[rev-vdW-DF2//r2SCAN+rVV10] hydroxylated anatase TiO2(001), with 4.7 terminal OH per nm², after adsorbing 1.6 HCl per nm², 1.28 nm² cell: shift of the vacuum level from the unmodified surface (against the potential deep in the slab) = -0.14 eV
[HSE06//r2SCAN+rVV10] rearranged F-bearing amorphous Al₂O₃ surface at an adsorbed HF coverage of 7.2 nm⁻², 1.11 nm^2 surface supercell (remark: a rebuilt layer, which a real surface needn't reach; one patch of a glass that a learned potential made): shift of the vacuum level from the unmodified surface (against the potential deep in the slab) = -0.16 eV
[r2SCAN+rVV10] initially bare AlN(10-10), after adsorbing 8.6 Cl per nm², 0.93 nm² cell (remark: a rebuilt layer, which a real surface needn't reach): shift of the vacuum level from the unmodified surface (against the potential deep in the slab) = 2.28 eV
[HSE06//r2SCAN+rVV10] restructured a-InGaZnO₄ with OH groups after adsorption of 0.9 HCl molecules per nm², 1.16 nm^2 surface supercell (remark: a rebuilt layer, which a real surface needn't reach; one patch of a glass that a learned potential made): shift of the vacuum level from the unmodified surface (against the potential deep in the slab) = 0.48 eV
[RPBE//r2SCAN+rVV10] a rearranged form of hydroxylated hexagonal La2O3(0001), with OH, after replacing 5.0 OH per nm² by Cl, 1.20 nm² cell (remark: a rebuilt layer, which a real surface needn't reach): shift of the vacuum level from the unmodified surface (against the potential deep in the slab) = 2.10 eV
[RPBE//r2SCAN+rVV10] previously adsorbate-free (110) face of rutile-structure SnO₂ loaded with 4.7 HCl per square nanometer, 1.29 nm^2 surface supercell (remark: sensitive to the slab's thickness): shift of the vacuum level from the unmodified surface (against the potential deep in the slab) = 0.12 eV
[rev-vdW-DF2//r2SCAN+rVV10] silicon (110) surface, fully hydrogen-terminated with one H per top Si atom, after adsorbing 3.2 HCl per nm², 1.25 nm^2 surface supercell (remark: a rebuilt layer, which a real surface needn't reach; r2SCAN+rVV10 missed its lab check on level shifts): shift of the vacuum level from the unmodified surface (against the potential deep in the slab) = 0.45 eV
[HSE06//r2SCAN+rVV10] Ge(100) slab with HCl uptake of 0.8 molecules per square nanometre, built from the bare p(2×2) surface with buckled dimers, 1.28 nm^2 surface supercell (remark: r2SCAN+rVV10 missed its lab check on level shifts): shift of the vacuum level from the unmodified surface (against the potential deep in the slab) = 0.31 eV
[r2SCAN+rVV10] initially bare diamond(100), with symmetric dimers (2×1), after adsorbing 1.0 O per nm², 1.01 nm² cell (remark: r2SCAN+rVV10's magnetism here may be an artefact; this method missed its lab check on level shifts): shift of the vacuum level from the unmodified surface (against the potential deep in the slab) = 0.12 eV
[r2SCAN+rVV10] H-capped Si₀.₅Ge₀.₅(100)-(2×1) (one H per dimer atom) after uptake of 4.9 HF per nm², 1.23 nm^2 surface supercell (remark: a rebuilt layer, which a real surface needn't reach; one random arrangement of the alloy; this method missed its lab check on level shifts): shift of the vacuum level from the unmodified surface (against the potential deep in the slab) = 0.46 eV
[HSE06//r2SCAN+rVV10] originally pristine β-phase Si₃N₄(101̄0) surface that has adsorbed 6.8 HF per square nanometer, 1.32 nm^2 surface supercell (remark: a rebuilt layer, which a real surface needn't reach): shift of the vacuum level from the unmodified surface (against the potential deep in the slab) = -0.60 eV
[HSE06//r2SCAN+rVV10] initially bare monoclinic HfO2(-111), after replacing 6.9 O per nm² by 2 Cl each, 1.31 nm² cell (remark: a rebuilt layer, which a real surface needn't reach): shift of the vacuum level from the unmodified surface (against the potential deep in the slab) = 2.14 eV
[rev-vdW-DF2//r2SCAN+rVV10] structurally rearranged amorphous SiO₂ carrying free OH groups after adsorbing 2.8 HCl molecules per square nanometer, 1.45 nm^2 surface supercell (remark: a rebuilt layer, which a real surface needn't reach; one patch of a glass that a learned potential made): shift of the vacuum level from the unmodified surface (against the potential deep in the slab) = 0.42 eV
[HSE06//r2SCAN+rVV10] (0001) surface of GaN, three quarters of its topmost gallium atoms capped by NH₂ and the remainder by NH₃, after exchanging 5.7 NH₂ per square nanometer for fluorine, 1.05 nm^2 surface supercell (remark: the polar slab has an unscreened field): shift of the vacuum level from the unmodified surface (against the potential deep in the slab) = 1.09 eV
[RPBE//r2SCAN+rVV10] hydroxylated wurtzite ZnO(0001), with 5.6 bridging OH per nm², after replacing 5.5 OH per nm² by F, 1.08 nm² cell (remark: the polar slab has an unscreened field): shift of the vacuum level from the unmodified surface (against the potential deep in the slab) = 2.47 eV
[RPBE//r2SCAN+rVV10] rearranged form of bare β-Ga2O3(010), after replacing 10.2 O per nm² by S, 1.37 nm^2 surface supercell (remark: a rebuilt layer, which a real surface needn't reach): shift of the vacuum level from the unmodified surface (against the potential deep in the slab) = -0.31 eV
[RPBE//r2SCAN+rVV10] fluorinated (111) face of MgO with 13.1 bridging fluorine atoms per square nanometer, after exchange of 2.2 oxygen atoms per square nanometer for 2 F each, 0.92 nm^2 surface supercell (remark: a rebuilt layer, which a real surface needn't reach): shift of the vacuum level from the unmodified surface (against the potential deep in the slab) = -1.36 eV
[r2SCAN+rVV10] initially bare InP(110), after adsorbing 12.2 H per nm², 1.47 nm² cell (remark: a rebuilt layer, which a real surface needn't reach; this method missed its lab check on level shifts): shift of the vacuum level from the unmodified surface (against the potential deep in the slab) = -0.51 eV
[HSE06//r2SCAN+rVV10] initially bare In₂O₃(111) slab in the bixbyite structure with 5.1 O/nm² removed and 2 Br added in place of each, 1.78 nm^2 surface supercell (remark: a rebuilt layer, which a real surface needn't reach): shift of the vacuum level from the unmodified surface (against the potential deep in the slab) = 1.88 eV
[rev-vdW-DF2//r2SCAN+rVV10] fluorinated ZrO₂(1̄11) (monoclinic, rearranged, with F) + 0.8 adsorbed HF per nm², 1.33 nm^2 surface supercell (remark: a rebuilt layer, which a real surface needn't reach): shift of the vacuum level from the unmodified surface (against the potential deep in the slab) = 0.04 eV